With GGA-PBEsol, we obtain for TiAgCo2 (P4/mmm) a bulk modulus B0 of 194 GPa.

With PET-MAD-S 1.6 (machine-learned potential), we obtain for IrCuCdGa (I4̄m2) a bulk modulus B0 of 155 GPa.

Calculations on V₂FeGaN (P4/mmm) with PET-OMat-S (machine-learned potential) (remark: doubtful: the cell is unstable against strain in DFT) yield a bulk modulus B0 of 187 GPa.

Calculations on SrIn₂ (P6/mmm) with GGA-PBEsol yield a bulk modulus B0 of 36 GPa.

Calculations on Pd₂InPb₃ (Fmm2) with r²SCAN yield a bulk modulus B0 of 75 GPa.

With HSE, we obtain for CV₂ (P3̄m1) a bulk modulus B0 of 263 GPa.

Calculations on CdHgZn₂Te₄ (Cm) with Stillinger-Weber (force field) yield a bulk modulus B0 of 48 GPa.

Calculations on Cs₂BaO₂ (P1̄) with MACE-MPA-0 (machine-learned potential) yield a bulk modulus B0 of 12 GPa.

Calculations on HfInSe₂ (R3̄m) with PET-OMat-S (machine-learned potential) yield a bulk modulus B0 of 36 GPa.

Calculations on CaTa7O9 (P4/mmm) (on the lattice of BaTa7O9) with GGA-PBEsol yield a bulk modulus B0 of 212 GPa.

Calculations on SrCd₄Ge₃ (P4/mmm) with r²SCAN yield a bulk modulus B0 of 55 GPa.

Calculations on SrZnSi (P-6m2) with MACE-MPA-0 (machine-learned potential) yield a bulk modulus B0 of 45 GPa.

With PBEsol+D3(BJ), we obtain for CdSnO₃ (cadmium metastannate) (R32) a bulk modulus B0 of 155 GPa. In experiments on CdSnO3 (phase not stated), the bulk modulus is 185 GPa.

Calculations on TaW₆Al (R3̄m) with HSE yield a bulk modulus B0 of 284 GPa.

Calculations on HfCoIn5 (P4/mmm) with GGA-PBEsol yield a bulk modulus B0 of 93 GPa.

Calculations on Cs₂PdNiH₆ (P3̄m1) with MACE-MPA-0 (machine-learned potential) yield a bulk modulus B0 of 32 GPa.

With PET-OMat-S (machine-learned potential), we obtain for AuNi2IO6 (R3) a bulk modulus B0 of 114 GPa.

With GGA-PBEsol, we obtain for Li₃NbO₈ (I4̄2m) a bulk modulus B0 of 54 GPa.

With MACE-MPA-0 (machine-learned potential), we obtain for Zr₂CoNiBi₂ (P4̄m2) a bulk modulus B0 of 132 GPa.

Calculations on Al₄NP₂As (P3m1) with GFN1-xTB (tight binding) yield a bulk modulus B0 of 71 GPa.

With HSEsol, we obtain for Nb2MoGe2 (P4/mbm) a bulk modulus B0 of 219 GPa.

Calculations on NbSnPt₂S₈ (P2/m) with r²SCAN+rVV10 yield a bulk modulus B0 of 44 GPa.

Calculations on Mn₂Co₄SiGe (P4/mmm) with r²SCAN yield a bulk modulus B0 of 225 GPa.

Calculations on CaRhIn (Pnma) with GGA-PBEsol yield a bulk modulus B0 of 79 GPa.

Calculations on PbMoO₄ (lead(II) molybdate) (I4₁/amd) with HSE yield a bulk modulus B0 of 65 GPa. When PbMoO4 (scheelite, I41/a) is measured, the bulk modulus is 64 GPa (298 K, isothermal, K' fixed at 4, high-pressure X-ray diffraction).

With PET-OMat-S (machine-learned potential), we obtain for ZrTiFe₂Ir₂In₂ (P4̄m2) a bulk modulus B0 of 159 GPa.

With HSE, we obtain for Ta5Pb (Cmmm) a bulk modulus B0 of 191 GPa.

Calculations on Si₇Ge₅ (Cm) with PET-OMAD-S (machine-learned potential) yield a bulk modulus B0 of 92 GPa.

With rev-vdW-DF2, we obtain for Sr2AsI (R-3m) a bulk modulus B0 of 29 GPa.

With GGA-PBEsol, we obtain for CoPtRu₂Al₄ (P4mm) a bulk modulus B0 of 207 GPa.

Calculations on CdBe₄S₃Te₂ (Imm2) with PET-OMAD-S (machine-learned potential) yield a bulk modulus B0 of 70 GPa.

With SevenNet-0 (machine-learned potential), we obtain for ScAgSe2 (P-421m) a bulk modulus B0 of 55 GPa.